Task: estimate the a learned potential, harmonic, on a structure that the potential relaxed and DFT didn't result for rhombohedral GeSb$_3$Se$_6$ in R3, No. 146.
Answer: lowest optical phonon at Γ (negative if imaginary) by a learned potential 13 cm⁻¹, highest phonon at Γ without the LO shift by a learned potential 238 cm⁻¹, lowest phonon among the waves that double the cell (negative if imaginary) by a learned potential 15 cm⁻¹ and top of the phonon spectrum by a learned potential 238 cm⁻¹

Task: estimate the r2SCAN+U result for orthorhombic BaY$_2$CoO$_5$ in Pnma, No. 62.
Answer: formation energy -3.15 eV per atom

Task: estimate the Boltzmann equation in r2SCAN, with Tl's mass set to 23 result for Na3TlO2 in Pnma (temperature: 300, mass of: Tl, mass: 23.0).
Answer: mean lattice thermal conductivity at 300 K by the Boltzmann equation in r2SCAN, with one element's mass changed 4.47 W/(m K), lattice thermal conductivity in its best direction at 300 K by the Boltzmann equation in r2SCAN, with one element's mass changed 4.75 W/(m K), lattice thermal conductivity in its worst direction at 300 K by the Boltzmann equation in r2SCAN, with one element's mass changed 4.02 W/(m K), ratio of the best direction's lattice thermal conductivity to the worst's at 300 K by the Boltzmann equation in r2SCAN, with one element's mass changed 1.18, mean lattice thermal conductivity with one isotope of each element at 300 K by the Boltzmann equation in r2SCAN, with one element's mass changed 4.48 W/(m K) and mean width of the phonons, as a share of their frequency, at 300 K by the Boltzmann equation in r2SCAN, with one element's mass changed 2.05 %

Q: What does HSE give for Ba3Si2As4 in C2/c?
A: The theoretical least direct gap is 1.46 eV, the density is 4.62 g/cm³ and the energy above competing phases is -20 meV/atom.

Q: What does r²SCAN give for orthorhombic Y$_3$CuO in Cmcm, No. 63?
A: The width of the hyperbolic range of photon energy is 0.00 eV, the chroma C* is 16, the lightness L* is 77, the redness a* is -1, the yellowness b* is 16 and the least plasma energy over polarisations is 1.71 eV.

Task: estimate the r²SCAN result for monoclinic Ca$_2$HoBiMn$_4$O$_{12}$ in Pm, No. 6 (remark: 4f moments left out).
Answer: largest atomic moment 2.98 μB, magnetisation 0.75 T, size of the spin polarisation at Fermi level 100 % and lead of parallel spins over the best other order 26 meV per magnetic atom

Task: estimate the r²SCAN result for hexagonal Fe$_3$Co$_3$Ga$_2$B in P$\bar{6}$2m, No. 189.
Answer: bulk modulus 175 GPa

Task: estimate the r²SCAN result for orthorhombic Zr$_3$RhO in Cmcm, No. 63.
Answer: free path beyond which half of the heat is carried at 300 K by the Boltzmann equation in r2SCAN 27.4 nm, share of the heat-carrying phonons' scattering that is by four-phonon collisions at 300 K by the Boltzmann equation in r2SCAN 5.5 % and rise in the lattice thermal conductivity in r2SCAN at 300 K with one isotope of each element 1.53 %

Task: estimate the r²SCAN result for hexagonal Sc$_3$InN$_2$ in P6$_3$/mmc, No. 194.
Answer: formation energy -1.64 eV per atom

Q: What does r²SCAN give for hexagonal TiMn$_2$GaC$_2$ in P6$_3$/mmc, No. 194?
A: The net magnetic moment is 0.00 μB per atom.

Q: What does r²SCAN give for a (21$\bar{3}$0)-oriented trigonal Mg$_5$CdS$_6$ surface in P31m, No. 157?
A: The surface energy is 0.62 J/m².

Task: estimate the r2SCAN+D4 result for monoclinic Ga$_2$AlTe$_3$ in C2/m, No. 12.
Answer: density 4.88 g/cm³ and energy above competing phases 0 meV/atom